Calculated properties

Task: estimate the HSE06 result for Cu<sub>Ni</sub> (11-fold site) in tetragonal MnNi<sub>5</sub>P in P4/mmm (substitution level 1/20) (remark: doubtful).
Answer: substitution energy 0.54 eV

Task: estimate the r2SCAN result for a neutral missing N atom in Mn3AuN in Pm-3m (simulation box of 35 atoms) (remark: not the ground state).
Answer: density of electronic states g(E) within roughly 0.4 eV on either side of the Fermi level 0.309 states/eV per atom, spin polarization ratio near the Fermi energy -16.91 %, cell spin magnetic moment 77.93 μB and largest local spin magnetic moment μ<sub>spin</sub> 3.692 μB

Q: What does rVV10 give for monoclinic TaMo<sub>3</sub>Se<sub>6</sub>Te<sub>2</sub> in Cm?
A: The density of electronic states g(E) within roughly 0.4 eV on either side of the Fermi level is 0.415 states/eV per atom.

Q: What does PBEsol give for a monoclinic ordered Ga<sub>0.5</sub>Al<sub>0.5</sub>P(001) slab in P2/m (t<sub>film</sub> = 6.5 Å)?
A: The ionization energy is 5.64 eV.

Task: estimate the r2SCAN result for Hf<sub>Ta</sub> in tetragonal TaVAl<sub>6</sub> in P4/mmm (substitution level 1/4).
Answer: substitution energy -0.05 eV

Q: What does LDA+SOC give for cubic V<sub>3</sub>W in Fm-3m?
A: The theoretical band gap is 0.00 eV.

Task: estimate the HSE06 result for a trigonal Cd<sub>2</sub>Hg<sub>2</sub>SSe<sub>3</sub>(11-20) slab in P3m1 (t<sub>film</sub> = 4.3 Å).
Answer: ionization energy 6.29 eV

Q: What does optB86b-vdW give for orthorhombic Ce<sub>2</sub>U<sub>2</sub>B<sub>3</sub>C<sub>5</sub> in Pmm2 (remark: doubtful: it includes the strain energy of another functional's geometry)?
A: The energy relative to the composition-weighted average of U<sub>4</sub>B<sub>3</sub>C<sub>5</sub> and Ce<sub>4</sub>B<sub>3</sub>C<sub>5</sub> in their Pmm2 forms is 5.177 meV per atom.

Task: estimate the r2SCAN result for trigonal Sn<sub>2</sub>GeSe<sub>3</sub> in P3m1 (remark: doubtful).
Answer: harmonic average of the effective mass of holes over crystal directions 0.233 m0

Q: What does HSE06 give for Hg<sub>Na</sub> in hexagonal NaTlO<sub>2</sub> in P6<sub>3</sub>/mmc (substitution level 1/8)?
A: The theoretical maximum gap around the Fermi energy is 0.759 eV and the theoretical HOMO-LUMO gap is 0.000 eV.

Q: What does MEAM (force field) give for monoclinic Pd<sub>7</sub>Cu<sub>5</sub> in C2/m?
A: The bulk modulus B is 163 GPa.

Q: What does AM05 give for Pb<sub>In</sub> in orthorhombic InGeI<sub>3</sub> in Cmcm (substitution level 1/6) (remark: doubtful)?
A: The cell spin magnetic moment is 0.002 μB and the largest local spin magnetic moment μ<sub>spin</sub> is 0.000 μB.

Q: What does r2SCAN give for rhombohedral FrCrSe<sub>2</sub> in R-3m?
A: The electron band mass is 0.37 m0.

Task: estimate the HSE06 result for the (101) surface of Ti2V2Mn in I4/mmm (11.8 Å film).
Answer: WF 3.46 eV

Task: estimate the PET-OMat-S (machine-learned potential) result for monoclinic CuAg<sub>5</sub>Sn<sub>2</sub>Sb<sub>2</sub> in Pm.
Answer: modulus of rigidity (Hill average) 12.74 GPa, VRH Young's modulus 35.90 GPa, Γ-point frequency of the computational cell's topmost phonon branch 147.2 cm-1, energy relative to the composition-weighted average of Ag<sub>3</sub>SnSb and Cu<sub>3</sub>SnSb in their P21/m forms 7.633 meV per atom, Hill-averaged Poisson ratio 0.409 and isotropic aggregate V<sub>P</sub> 3.133 km/s

Task: estimate the HSE12s result for neutral Ti<sub>S</sub> (4-fold site) in a sheet of TiS<sub>3</sub> (32 atoms per supercell) (remark: doubtful).
Answer: EA 5.74 eV

Q: What does PBEsol give for Ba3SrCa2Pd3Ag3 in C2?
A: The mean atomic volume is 28.4 Å³ per atom.

Task: estimate the r2SCAN+SOC result for neutral Ga<sub>i</sub> in tetragonal SrPt<sub>2</sub>GaGe in P4/nmm (30 atoms per supercell).
Answer: density of electronic states g(E) within roughly 0.4 eV on either side of the Fermi level 0.431 states/eV per atom

Q: What does HSE06 give for the (10-11) surface of RuIr2Si2 in P-3m1 (11.4 Å film)?
A: The density of electronic states g(E) within roughly 0.2 eV on either side of the Fermi level is 0.383 states/eV per atom.

Q: What does r2SCAN give for triclinic Sc<sub>5</sub>CNCl<sub>7</sub> in P1 (dopants close together) (remark: doubtful: the reference from which the result counts may be unsound)?
A: The defect–defect interaction energy (negative if attractive) is 0.188 eV.

Q: What does PBEsol give for neutral V<sub>Ni</sub> in orthorhombic Hf<sub>2</sub>TiNi<sub>4</sub>Si<sub>4</sub> in Immm (33-atom supercell, referenced to the pure elements)?
A: The formation energy E<sub>f</sub> is 2.05 eV.

Task: estimate the r2SCAN+D3(BJ)-ATM result for Zn<sub>Ag</sub> (site 2 of 4) in triclinic AgVO<sub>3</sub> in P1 (substitution level 1/8) (remark: doubtful: it includes the strain energy of another functional's geometry).
Answer: substitution energy -1.16 eV

Task: estimate the PBEsol+SOC result for monoclinic La<sub>2</sub>CeSn<sub>3</sub>Bi<sub>6</sub> in C2/m (remark: doubtful: it includes the strain energy of another functional's geometry).
Answer: E<sub>form</sub> -0.57 eV per atom

Q: What does HSE06 give for neutral V<sub>P</sub> (next to 1 Al and 3 In) in monoclinic In<sub>5</sub>Al<sub>3</sub>P<sub>3</sub>As<sub>5</sub> in Pm (32 atoms per supercell)?
A: The theoretical maximum gap around the Fermi energy is 0.257 eV and the theoretical HOMO-LUMO gap is 0.000 eV.